First-principles data

formula, space group, system, functional, remark, result
anatase titanium dioxide, "I4_1/amd, no. 141", defect pair of a Mg-for-Ti substitution and a N-for-O substitution (Mg_Ti–N_O), hybrid DFT (HSE06), -, metastable transition level above valence band (+4/+3) 1.76 eV; metastable transition level below conduction band (+4/+3) 1.88 eV; metastable transition level above valence band (+3/+2) 2.07 eV; metastable transition level below conduction band (+3/+2) 1.58 eV; metastable transition level above valence band (+2/+1) 2.58 eV; metastable transition level below conduction band (+2/+1) 1.07 eV
4H-silicon carbide, -, defect pair of a Cl-for-C substitution and interstitial N (Cl_C–N_i), DFT (r2SCAN), Cl_C–N_i(+2) is lower with its parts further apart, metastable transition level above valence band (+2/+1) 1.88 eV
monoclinic hafnium oxide, -, defect pair of a C-for-O substitution and a W-for-Hf substitution (C_O–W_Hf), hybrid DFT (HSE06), the host may rearrange around C_O–W_Hf(+4); C_O–W_Hf can rearrange into a lower defect, metastable transition level above valence band (+4/+3) 2.29 eV; metastable transition level below conduction band (+4/+3) 3.39 eV
beta-Si3N4, P63/m, vacancy of N next to a vacancy of Si, DFT (r2SCAN), -, metastable transition level above valence band (-1/-2) 1.40 eV; metastable transition level above valence band (-2/-3) 1.92 eV